Computed values

According to r²SCAN, Y2Zn5Ga3 (space group Ibam) has a Fermi-level DOS projected onto Y 4d orbitals (per eV per Y atom) of 0.72, a Fermi-level DOS projected onto Zn 3d orbitals (per eV per Zn atom) of 0.012, a Fermi-level DOS projected onto Ga 4s orbitals (per eV per Ga atom) of 0.024 and a Fermi-level DOS projected onto Ga 4p orbitals (per eV per Ga atom) of 0.30.

At the r²SCAN level, Y2RuZn16 (space group R3m) shows an unscreened free-electron (Drude) plasma energy of 3.13 eV, an unscreened plasma energy (minimum over polarisation directions) of 2.92 eV, a lowest volume plasmon energy Ep of 13.53 eV, a plasmonic figure of merit −ε′/ε″ at 633 nm of 0.32, a percentage of solar radiation absorbed by an opaque slab of 35 % and a daylight transmittance of a 10 nm film of 21 %.

At the r²SCAN level, InAu2Mg8 (space group Imm2, No. 44) shows an electronic DOS at the Fermi energy of 0.30 per eV per atom.

At the r²SCAN+rVV10 shifted to the HSE06 gap level, C12H15NO8S (space group P21, No. 4) shows a refractive index n (λ → ∞) of 1.58, an ε∞ of 2.50, a real refractive index (589 nm) of 1.59, a long-wavelength birefringence of 0.066, a birefringence Δn at 589 nm of 0.071 and an Abbe coefficient of 68.

At the r²SCAN level, Au2Sc6ON (space group Fm-3m, No. 225) shows an EFG Vzz (N) of 0.00 ×10²¹ V/m².

According to r²SCAN, Al5CuRh4 (space group P4/mmm, No. 123) (remark: metallic, and in good metals electrons carry most of the heat) has an electronic thermal conductivity from the Wiedemann–Franz law at 300 K of 130 W/m·K, a Pugh ratio (K/G) of 1.82, a longitudinal wave velocity of 6.65 km/s, a transverse wave speed cT of 3.74 km/s, an average sound velocity of 4.17 km/s, a Debye temperature (ΘD) of 525 K and a κ_min of 1.4 W/m·K.

According to r²SCAN, ZnMo4Nb5 (space group P4/mmm, No. 123) has a CIELAB lightness of 82, an a* of 2, a CIE b* of 3 and a CIELAB chroma of 3.

At the r²SCAN+rVV10 level, Ca6As2N (space group P21/c, No. 14) shows an electronic DOS at the Fermi energy of 0.070 per eV per atom.